Simulation summary

transition-state theory on optB88-vdW//r2SCAN+rVV10 (no better than guessing on published processes) predicts that the initial uptake of Ge2H6 with no inhibitor on bare Si(100), with buckled dimers (p(2×2)) versus dried amorphous SiO2, with strained, exposed Si and 1.4 free OH per nm² (gas-phase precursor at a pressure of 10 Pa) (remark: r2SCAN+rVV10 missed its lab check on sticking probabilities; first steps on ideal surfaces, not a film's selectivity; one patch of a glass that a learned potential made; the limits are for a further step that takes 1 s or no time; the slab has a lower form; this approach missed its lab check on selectivity) has a lower bound on log10 of the ratio of the uptake rate on bare Si to that on dried SiO2 at 400 °C of 5.0, a lower bound on log10 of the ratio of the uptake rate on bare Si to that on dried SiO2 at 500 °C of 4.5, a lower bound on log10 of the ratio of the uptake rate on bare Si to that on dried SiO2 at 600 °C of 2.9, an upper limit at 400 °C of the common logarithm of the rate of uptake on the bare silicon surface normalized to that on dried SiO2 of 8.8, an upper limit at 500 °C of the common logarithm of the rate of uptake on the bare silicon surface normalized to that on dried SiO2 of 8.2 and an upper limit at 600 °C of the common logarithm of the rate of uptake on the bare silicon surface normalized to that on dried SiO2 of 9.3.